Crystal	Symmetry	System	Functional	Remark	Result
Ge₄N₄SO	Cm	-	hybrid DFT (HSE06)	-	a-axis lattice constant 5.752 Å; unit cell dimension b 9.910 Å; lattice parameter c 5.106 Å; volumetric mass density 4.502 g/cm³; nearest-neighbor distance averaged over all atoms 1.839 Å; lattice angle β of the conventional cell 90.69 degrees
TiAg3	Pmmn	-	PET-MAD-S 1.6 (machine-learned potential)	-	VRH shear modulus G 35.62 GPa; VRH Young's modulus 96.96 GPa; maximum zone-centre vibrational frequency of the computational cell 215.0 cm^-1; νH 0.361; polycrystalline longitudinal sound velocity 4.235 km/s; polycrystalline shear wave velocity 1.976 km/s
Co₂AsTe₂	-	isolated sheet, 2L, parallel orientation, Te eclipsing Te	r²SCAN+D3(BJ)	-	a-axis lattice constant 3.588 Å; nearest-neighbor distance averaged over all atoms 2.451 Å; vertical distance between the top and bottom atoms 14.70 Å; distance between the centres of the two layers 9.383 Å
cubic perovskite BaNbO3	Pm-3m	-	DFT (r2SCAN)	-	ΔHf -3.2 eV/atom
Sc₄Hf₂TlIn	P4/mmm	3/3 SL	PET-OMat-S (machine-learned potential)	-	cell volume per atom 23 A^3/atom
Rb₂CaMgSb₂	P4̄m2	-	DFT (r2SCAN)	-	a-axis lattice constant 5.124 Å; lattice parameter c 8.580 Å; volumetric mass density 3.530 g/cm³; nearest-neighbor distance averaged over all atoms 3.319 Å; avg. distance from Rb to its 9 NNs 3.927 Å
BeCu₂SiSe₄	Amm2	-	SCAN	doubtful: it includes the strain energy of another functional's geometry	ΔHf -0.4 eV/atom
Pt₆SnPb	Fm3̄m	1/1 SL	DFT (r2SCAN)	-	volumetric mass density 18.51 g/cm³; nearest-neighbor distance averaged over all atoms 2.874 Å; a-axis lattice constant 8.128 Å; avg. distance from Sn to its 12 NNs 2.874 Å; avg. distance from Pb to its 12 NNs 2.874 Å
2H-AuAlO₂	-	-	DFT (r2SCAN)	-	ΔHf -1.8 eV/atom
Y₃ZnN	P4/mmm	-	WC	doubtful: it includes the strain energy of another functional's geometry	ΔHf -0.9 eV/atom
TaNi4Zn	F-43m	-	MACE-MPA-0 (machine-learned potential)	-	ΔHf -0.2 eV/atom
MoWBC₂	Imm2	1/1 SL	PET-MAD-S 1.6 (machine-learned potential)	-	elastic Debye temperature θD 544.7 K
LaGaTeSe	Pm	2/2 SL	DFT (r2SCAN)	-	average distance between each Se atom and its closest neighbour 2.732 Å; average distance between each Te atom and its closest neighbour 2.863 Å
FeCoGaGe	P4/nmm	1/1 SL	WC	-	DOS within ~0.4 eV of EF 0.590 states/eV per atom
YRuPd	Imma	-	DFT (PBEsol)	-	DOS within ~0.4 eV of EF 0.713 states/eV per atom
NiPtAl₄	Pmmn	2/2 SL	DFT (PBEsol)	-	K0 129 GPa
TaNb₂WGa₂	P4mm	2/2 SL	DFT (r2SCAN)	-	DOS within ~0.4 eV of EF 0.617 states/eV per atom
Ir₂SnGe	P6̄m2	1/1 SL	hybrid DFT (HSE06)	doubtful: it includes the strain energy of another functional's geometry	ΔHf -0.3 eV/atom
NaAgCu₂Zr₂S₆	Amm2	1/1 SL	DFT (r2SCAN)	-	avg. distance from Ag to its 6 NNs 2.919 Å
ZrCrV4C2	C2/m	2 + 2 superlattice	DFT (PBEsol)	-	DOS within ~0.4 eV of EF 0.725 states/eV per atom
CoPdB₂	Pmc2₁	1/1 SL	PET-OMat-S (machine-learned potential)	-	elastic Debye temperature θD 488.1 K
TiPt2Se3S3	R-3	2 + 2 superlattice	HSE06+D3	-	computed E_gap 1.6 eV
MgCdTeSe	Cm	2/2 SL	DFT (r2SCAN)	-	volumetric mass density 5.788 g/cm³; nearest-neighbor distance averaged over all atoms 2.809 Å; a-axis lattice constant 13.60 Å; unit cell dimension b 4.093 Å; lattice parameter c 7.185 Å; lattice angle β of the conventional cell 99.97 degrees
Ga2PSb	Cm	-	PET-OMAD-S (machine-learned potential)	-	ΔHf -0.2 eV/atom